Computed values

HSE predicts that O_i defect in amorphous Ga-Zn oxide, cation ratio Ga:Zn = 1:5 (EF − E_CBM = 0, Δμ = 0 with respect to ½O₂) (remark: a learned potential made the glass; not checked against measurements, and a related check on crystals missed) has a σ of the defect formation energy E^f over all sampled sites for q = 0 of 0.14 eV and a σ of the defect formation energy E^f over all sampled sites for q = -2 of 0.20 eV.

DD-PBE0 gives one N atom replacing one O atom in amorphous In-Ga-Zn oxide (In:Ga:Zn atomic ratio 10:1:1) (EF at the conduction band edge, referenced to half the total energies of N₂ and O₂) (remark: a learned potential made the glass; not checked against measurements, and a related check on crystals missed) a σ of the defect formation energy E^f over all sampled sites for q = +1 of 0.42 eV and a σ of the defect formation energy E^f over all sampled sites for q = -1 of 0.31 eV.

HISS predicts that V_O in a-In-Ga-Zn-O (In:Ga:Zn = 3:2:1) (EF − E_CBM = 0, Δμ = 0 with respect to ½O₂) (remark: a learned potential made the glass; not checked against measurements; some of its traps are shallow in r2SCAN, and may ionise in a larger cell) has a σ of the defect formation energy E^f over all sampled sites for q = 0 of 0.43 eV.

HISS gives F_i in a melt-quenched a-InGaZnO₄ model, dT/dt = -3 K/ps during the quench (EF − E_CBM = 0, Δμ = 0 with respect to ½F₂) (remark: a learned potential made the glass; not checked against measurements) a σ of the defect formation energy E^f over all sampled sites for q = -1 of 0.24 eV.

HSE06 (relaxed in HSE06) gives interstitial H in amorphous Ga-Zn oxide (Ga:Zn = 1:1) (Fermi level at the conduction band minimum, against ½H2) (remark: a learned potential made the glass; not checked against measurements; some of its traps are shallow in r2SCAN, and may ionise in a larger cell) a σ of the defect formation energy E^f over all sampled sites for q = -1 of 0.31 eV.

HSE gives O interstitial in amorphous In-Ga-Zn-O (In:Ga:Zn = 5:1:6) (EF − E_CBM = 0, Δμ = 0 with respect to ½O₂) (remark: a learned potential made the glass; not checked against measurements, and a related check on crystals missed) a σ of the defect formation energy E^f over all sampled sites for q = 0 of 0.29 eV and a σ of the defect formation energy E^f over all sampled sites for q = -2 of 0.33 eV.

HISS gives O interstitial in amorphous In-Ga-Zn-O (In:Ga:Zn = 1:3:6) (EF − E_CBM = 0, Δμ = 0 with respect to ½O₂) (remark: a learned potential made the glass; not checked against measurements, and a related check on crystals missed) a σ of the defect formation energy E^f over all sampled sites for q = 0 of 0.28 eV and a σ of the defect formation energy E^f over all sampled sites for q = -2 of 0.35 eV.

HSE gives one Cl atom replacing one O atom in amorphous In-Ga-Zn oxide (In:Ga:Zn atomic ratio 2:1:1) (EF at the conduction band edge, referenced to half the total energies of Cl₂ and O₂) (remark: a learned potential made the glass; not checked against measurements) a σ of the defect formation energy E^f over all sampled sites for q = +1 of 0.49 eV.

HSE06 (relaxed in HSE06) predicts that interstitial F in amorphous In-Ga-Zn oxide (In:Ga:Zn = 4:1:1) (Fermi level at the conduction band minimum, against ½F2) (remark: a learned potential made the glass; not checked against measurements) has a σ of the defect formation energy E^f over all sampled sites for q = -1 of 0.24 eV.

r²SCAN gives F interstitial in amorphous In-Ga-Zn-O (In:Ga:Zn = 3:1:2) (EF − E_CBM = 0, Δμ = 0 with respect to ½F₂) (remark: a learned potential made the glass; not checked against measurements) a σ of the defect formation energy E^f over all sampled sites for q = -1 of 0.27 eV.

HSE gives F_i defect in amorphous In-Zn oxide, cation ratio In:Zn = 2:1 (EF − E_CBM = 0, Δμ = 0 with respect to ½F₂) (remark: a learned potential made the glass; not checked against measurements) a σ of the defect formation energy E^f over all sampled sites for q = -1 of 0.29 eV.

DD-PBE0 predicts that F-doped amorphous In-Zn-O (one F_O, In:Zn = 1:5) (EF at the conduction band edge, referenced to half the total energies of F₂ and O₂) (remark: a learned potential made the glass; not checked against measurements) has a σ of the defect formation energy E^f over all sampled sites for q = +1 of 0.34 eV.

DD-PBE0 gives an O vacancy holding one H in amorphous In2O3 (Fermi level at the conduction band minimum, against ½O2 and ½H2) (remark: a learned potential made the glass; not checked against measurements; only 7 of 21 sites gave a value; some of its traps are shallow in r2SCAN, and may ionise in a larger cell) a σ of the defect formation energy E^f over all sampled sites for q = -1 of 0.47 eV.

HSE predicts that interstitial O in amorphous In-Ga oxide (In:Ga = 1:1) (Fermi level at the conduction band minimum, against ½O2) (remark: a learned potential made the glass; not checked against measurements, and a related check on crystals missed) has a σ of the defect formation energy E^f over all sampled sites for q = 0 of 0.16 eV and a σ of the defect formation energy E^f over all sampled sites for q = -2 of 0.33 eV.

DD-PBE0 gives interstitial Cl in amorphous In-Ga-Zn oxide (In:Ga:Zn = 2:1:2) (Fermi level at the conduction band minimum, against ½Cl2) (remark: a learned potential made the glass; not checked against measurements) a σ of the defect formation energy E^f over all sampled sites for q = -1 of 0.45 eV.

HSE06 (relaxed in HSE06) predicts that O interstitial in amorphous In-Ga-Zn-O (In:Ga:Zn = 3:1:1) (EF − E_CBM = 0, Δμ = 0 with respect to ½O₂) (remark: a learned potential made the glass; not checked against measurements, and a related check on crystals missed) has a σ of the defect formation energy E^f over all sampled sites for q = 0 of 0.20 eV, a σ of the defect formation energy E^f over all sampled sites for q = -1 of 0.25 eV and a σ of the defect formation energy E^f over all sampled sites for q = -2 of 0.40 eV.

HSE predicts that an O vacancy occupied by a single H atom in amorphous In-Ga-Zn-O (In:Ga:Zn = 2:1:3) (EF at the conduction band edge, referenced to half the total energies of O₂ and H₂) (remark: a learned potential made the glass; not checked against measurements) has a σ of the defect formation energy E^f over all sampled sites for q = +1 of 0.39 eV.

r²SCAN predicts that one F atom replacing one O atom in amorphous In-Ga-Zn oxide (In:Ga:Zn atomic ratio 1:1:2) (EF at the conduction band edge, referenced to half the total energies of F₂ and O₂) (remark: a learned potential made the glass; not checked against measurements; some of its traps are shallow in r2SCAN, and may ionise in a larger cell) has a σ of the defect formation energy E^f over all sampled sites for q = -1 of 0.60 eV.

HISS predicts that an O vacancy in amorphous In-Zn oxide (In:Zn = 1:2) (Fermi level at the conduction band minimum, against ½O2) (remark: a learned potential made the glass; not checked against measurements) has a σ of the defect formation energy E^f over all sampled sites for q = +2 of 0.72 eV.

HSE06 (relaxed in HSE06) predicts that one F atom replacing one O atom in amorphous In-Ga-Zn oxide (In:Ga:Zn atomic ratio 2:2:1) (EF at the conduction band edge, referenced to half the total energies of F₂ and O₂) (remark: a learned potential made the glass; not checked against measurements; some sites trap no further electrons) has a σ of the defect formation energy E^f over all sampled sites for q = +1 of 0.26 eV.

r²SCAN gives V_O in a-In-Ga-Zn-O (In:Ga:Zn = 1:4:1) (EF − E_CBM = 0, Δμ = 0 with respect to ½O₂) (remark: a learned potential made the glass; not checked against measurements; some of its traps are shallow in r2SCAN, and may ionise in a larger cell) a σ of the defect formation energy E^f over all sampled sites for q = 0 of 0.37 eV.

HISS predicts that one N atom replacing one O atom in amorphous In-Ga-Zn oxide (In:Ga:Zn atomic ratio 1:1:4) (EF at the conduction band edge, referenced to half the total energies of N₂ and O₂) (remark: a learned potential made the glass; not checked against measurements, and a related check on crystals missed) has a σ of the defect formation energy E^f over all sampled sites for q = +1 of 0.46 eV and a σ of the defect formation energy E^f over all sampled sites for q = -1 of 0.38 eV.

DD-PBE0 predicts that Cl-doped amorphous In-Zn-O (one Cl_O, In:Zn = 1:3) (EF at the conduction band edge, referenced to half the total energies of Cl₂ and O₂) (remark: a learned potential made the glass; not checked against measurements; some sites trap no further electrons) has a σ of the defect formation energy E^f over all sampled sites for q = +1 of 0.47 eV.

HISS predicts that an O vacancy occupied by a single H atom in amorphous In-Ga-Zn-O (In:Ga:Zn = 5:1:3) (EF at the conduction band edge, referenced to half the total energies of O₂ and H₂) (remark: a learned potential made the glass; not checked against measurements) has a σ of the defect formation energy E^f over all sampled sites for q = +1 of 0.39 eV.

HSE gives an O vacancy in amorphous In-Ga oxide (In:Ga = 1:5) (Fermi level at the conduction band minimum, against ½O2) (remark: a learned potential made the glass; not checked against measurements) a σ of the defect formation energy E^f over all sampled sites for q = +2 of 0.79 eV and a σ of the defect formation energy E^f over all sampled sites for q = 0 of 0.34 eV.

HISS predicts that an O vacancy holding one H in amorphous In-Ga-Zn oxide (In:Ga:Zn = 4:2:3) (Fermi level at the conduction band minimum, against ½O2 and ½H2) (remark: a learned potential made the glass; not checked against measurements; some of its traps are shallow in r2SCAN, and may ionise in a larger cell) has a σ of the defect formation energy E^f over all sampled sites for q = -1 of 0.50 eV.

DD-PBE0 predicts that F_i defect in amorphous In-Zn oxide, cation ratio In:Zn = 1:1 (EF − E_CBM = 0, Δμ = 0 with respect to ½F₂) (remark: a learned potential made the glass; not checked against measurements) has a σ of the defect formation energy E^f over all sampled sites for q = -1 of 0.29 eV.